Computed values

When Zn26InS27 (F-43m) is calculated with r²SCANh (remark: the magnetic order is undecided), the total magnetic moment per atom is 0.01 μ_B/atom.
When Sr7YbCu16Si8Se32 (C2, #5) is calculated with r²SCAN, the total magnetic moment per atom is 0.00 μ_B/atom.
We ran HSE06+D3 on ZnWN2 (P63mc, #186) and found that its total magnetic moment per atom is 0.00 μ_B/atom.
We ran r²SCAN on Ce2Fe12Co5 (R-3m, #166) and found that its total magnetic moment per atom is 1.99 μ_B/atom.
We ran optB86b-vdW on BiAsSe3 (R3m, #160) and found that its total magnetic moment per atom is 0.00 μ_B/atom.
When SrAu11Sn (C2/m, #12) is calculated with r²SCAN, the total magnetic moment per atom is 0.00 μ_B/atom.
When RuAl15C8 (P3m1, #156) is calculated with r²SCAN, the total magnetic moment per atom is 0.00 μ_B/atom.
We ran r²SCAN on Cu4Au5 (I4/mmm) and found that its total magnetic moment per atom is 0.00 μ_B/atom.
When η6-Cu5Sn4 is calculated with r²SCAN+rVV10, the total magnetic moment per atom is 0.00 μ_B/atom.
When Ti12Sn3O30(NO2) (C2, #5) is calculated with r²SCANh (remark: the magnetic order is undecided), the total magnetic moment per atom is 0.02 μ_B/atom.
When CuMg3O4 (I4/mmm) is calculated with r²SCAN (remark: the magnetic order is undecided), the total magnetic moment per atom is 0.12 μ_B/atom.
When NbF4 (I4/mmm, #139) is calculated with r²SCAN, the total magnetic moment per atom is 0.00 μ_B/atom.
We ran r²SCANh on CdZn4Te5 (I-4, #82) and found that its total magnetic moment per atom is 0.00 μ_B/atom.
When SnS2 (I-42d) is calculated with r²SCAN+rVV10, the total magnetic moment per atom is 0.00 μ_B/atom.
We ran B3LYP on MgZn15Be16Se32 (I-4) and found that its total magnetic moment per atom is 0.00 μ_B/atom.
We ran r²SCAN on Hf3Al3C5 (P63/mmc, #194) and found that its total magnetic moment per atom is 0.00 μ_B/atom.
We ran r²SCANh on CdZn31O16Se16 (C2, #5) and found that its total magnetic moment per atom is 0.00 μ_B/atom.
We ran r²SCAN+rVV10 on Tb32CdPo31 (Pm-3m, #221) (remark: 4f moments left out) and found that its total magnetic moment per atom is 0.00 μ_B/atom.
We ran r²SCAN on V3MnIr4 (Cmmm) and found that its total magnetic moment per atom is 0.06 μ_B/atom.
We ran r²SCAN+rVV10 on InTaO3 (R-3, #148) and found that its total magnetic moment per atom is 0.00 μ_B/atom.
We ran r²SCAN+rVV10 on Hf2RuOs (Fm-3m, #225) and found that its total magnetic moment per atom is 0.00 μ_B/atom.
We ran r²SCAN on TiTa2C3 (P-3m1) and found that its total magnetic moment per atom is 0.00 μ_B/atom.
When Mg8Sc15GaO32 (R-3m, #166) is calculated with r²SCAN0, the total magnetic moment per atom is 0.00 μ_B/atom.
When Zn4Sn3MoP16O48 (P1, #1) is calculated with r²SCAN (remark: the magnetic order is undecided), the total magnetic moment per atom is 0.06 μ_B/atom.
When Hg2NpO4 (P-1, #2) is calculated with r²SCAN+rVV10, the total magnetic moment per atom is 0.00 μ_B/atom.
We ran r²SCAN+rVV10 on CoHPO3·H2O (Pca21, #29) and found that its total magnetic moment per atom is 0.00 μ_B/atom.
When Ni7VO16 (P-3m1, #164) is calculated with r²SCAN+U+rVV10 (remark: the magnetic order is undecided), the total magnetic moment per atom is 0.04 μ_B/atom.
When Sc2Tc3Si4 (P21/c) is calculated with r²SCAN, the total magnetic moment per atom is 0.00 μ_B/atom.
We ran r²SCAN on Y4Ga2O (P21/m, #11) (remark: the magnetic order is undecided) and found that its total magnetic moment per atom is 0.05 μ_B/atom.
When InCrTeO6 (P321, #150) is calculated with r²SCAN+U+rVV10 (remark: the magnetic order is undecided), the total magnetic moment per atom is 0.11 μ_B/atom.
We ran r²SCAN+rVV10 on Mg3Al2Se6 (R3) and found that its total magnetic moment per atom is 0.00 μ_B/atom.
We ran r²SCAN on Ho2IrGe (P21/m, #11) (remark: 4f moments left out) and found that its total magnetic moment per atom is 0.00 μ_B/atom.